Simulation summary

Calculations on the reactant complex (RC) for the abstraction BBr3(g) + GeH3(g) → BBr2(g) + GeH3Br(g) (spin doublet) with ωB97X-D3(BJ) yield an entropy at 298 K and 1 bar relative to the separated reactants of -150.8 J/(mol K), a B-Ge distance (additional bond between the two reactants) of 2.28 Å, a B-Ge Mayer bond order (additional bond between the two reactants) of 0.57, a total Hirshfeld charge on the first reactant's atoms of -0.16 e and a net spin population on the first reactant's atoms of 0.61. Calculations on the reactant complex (RC) for the abstraction NbF5(g) + GeH3(g) → NbF4(g) + GeH3F(g) (spin doublet) with ωB97X-D3(BJ) yield an entropy at 298 K and 1 bar relative to the separated reactants of -131.6 J/(mol K), a Nb-Ge distance (additional bond between the two reactants) of 3.05 Å, a Nb-Ge Mayer bond order (additional bond between the two reactants) of 0.43, a total Hirshfeld charge on the first reactant's atoms of -0.18 e and a net spin population on the first reactant's atoms of 0.29. Calculations on the initial complex formed between Nb(NH2)3Cl2 and NH3 in the gas phase before protolytic cleavage to Nb(NH2)4Cl and HCl (multiplicity: singlet) with ωB97X-D3(BJ) yield an entropy at 298 K and 1 bar relative to the separated reactants of -154.4 J/(mol K) and a total Hirshfeld charge on the first reactant's atoms of -0.21 e. Calculations on the reactant complex of the gas-phase ligand exchange Sc(Me-amd)Cp2 + AlH3 → ScH(Me-amd)Cp + AlH2Cp (singlet; Me-amd: N,N'-dimethylacetamidinate) with ωB97X-D3(BJ) yield an entropy at 298 K and 1 bar relative to the separated reactants of -181.7 J/(mol K), a Sc-Al distance (additional bond between the two reactants) of 3.17 Å, a Sc-Al Mayer bond order (additional bond between the two reactants) of 0.23, a N-Al distance (additional bond between the two reactants) of 1.91 Å, a N-Al Mayer bond order (additional bond between the two reactants) of 0.74 and a total Hirshfeld charge on the first reactant's atoms of 0.19 e. Calculations on the reactant complex of the gas-phase reaction Mo(MeCp)(CO)(NO) + SiF(OH)(OSiH3)2 → MoH(OSiF(OSiH3)2)(MeCp)(CO)(NO) (singlet; second reactant: a molecular model of a silanol beside a fluoride; surface modeled: silica) with ωB97X-D3(BJ) yield an entropy at 298 K and 1 bar relative to the separated reactants of -229.7 J/(mol K), a Mo-Si distance (additional bond between the two reactants) of 2.47 Å, a Mo-Si Mayer bond order (additional bond between the two reactants) of 0.78, a Mo-H distance (additional bond between the two reactants) of 1.72 Å, a Mo-H Mayer bond order (additional bond between the two reactants) of 0.62 and a total Hirshfeld charge on the first reactant's atoms of 0.23 e. Calculations on the product complex of the gas-phase silylation Co(CH2CHCH2)(CO)3 + SiHCl3 → Co(SiCl3)(CO)3 + CH3CHCH2 (singlet) with ωB97X-D3(BJ) yield an entropy at 298 K and 1 bar relative to the separated reactants of -173.0 J/(mol K) and a total Hirshfeld charge on the first reactant's atoms of 0.08 e. With ωB97X-D3(BJ), we obtain for the reactant complex of the gas-phase abstraction Rh(MeCp)(chd) + Cl → Rh(cyclo[C(CH2)CHCHCHCH])(chd) + HCl (doublet; chd: 1,3-cyclohexadiene) an entropy at 298 K and 1 bar relative to the separated reactants of -112.5 J/(mol K), a Rh-Cl distance (additional bond between the two reactants) of 2.30 Å, a Rh-Cl Mayer bond order (additional bond between the two reactants) of 0.82, a total Hirshfeld charge on the first reactant's atoms of 0.37 e and a net spin population on the first reactant's atoms of 0.93. Calculations on the reactant complex of the gas-phase reaction Ru(C2H5)Cp(CO)2 + Si(OH)(OSiH3)3 → Ru(OSi(OSiH3)3)Cp(CO)2 + C2H6 (singlet; second reactant: a molecular model of a lone silanol; surface modeled: silica) with ωB97X-D3(BJ) yield an entropy at 298 K and 1 bar relative to the separated reactants of -205.2 J/(mol K) and a total Hirshfeld charge on the first reactant's atoms of 0.10 e. Calculations on the product complex of the gas-phase ligand exchange MoH3Cl2 + AlH3 → MoH4Cl + AlH2Cl (doublet) with ωB97X-D3(BJ) yield an entropy at 298 K and 1 bar relative to the separated reactants of -143.0 J/(mol K), a Mo-Al distance (additional bond between the two reactants) of 2.64 Å, a Mo-Al Mayer bond order (additional bond between the two reactants) of 0.58, a Mo-H distance (additional bond between the two reactants) of 1.79 Å, a Mo-H Mayer bond order (additional bond between the two reactants) of 0.50 and a H-Al distance (additional bond between the two reactants) of 1.78 Å. With ωB97X-D3(BJ), we obtain for the reactant complex of the gas-phase ligand exchange HfH2F2 + BH3 → HfH3F + BH2F (singlet) an entropy at 298 K and 1 bar relative to the separated reactants of -142.2 J/(mol K), a Hf-B distance (additional bond between the two reactants) of 2.30 Å, a Hf-B Mayer bond order (additional bond between the two reactants) of 0.53, a Hf-H distance (additional bond between the two reactants) of 2.13 Å, a Hf-H Mayer bond order (additional bond between the two reactants) of 0.27 and a H-B distance (additional bond between the two reactants) of 1.25 Å. With ωB97X-D3(BJ), we obtain for an intermediate of the gas-phase oxidative addition Rh(Me-amd)(CO) + H2S → RhH(Me-amd)(SH)(CO) (singlet, with both the old and the new bonds; Me-amd: N,N'-dimethylacetamidinate) an entropy at 298 K and 1 bar relative to the separated reactants of -157.9 J/(mol K) and a total Hirshfeld charge on the first reactant's atoms of 0.00 e. With ωB97X-D3(BJ), we obtain for the complex of Zr(CH3)3F with Al(CH3)2F formed when Zr(CH3)2F2 and Al(CH3)3 exchange ligands in the gas phase (multiplicity: singlet) an entropy at 298 K and 1 bar relative to the separated reactants of -177.1 J/(mol K), a F-Al distance (additional bond between the two reactants) of 1.81 Å, a F-Al Mayer bond order (additional bond between the two reactants) of 0.59 and a total Hirshfeld charge on the first reactant's atoms of 0.03 e.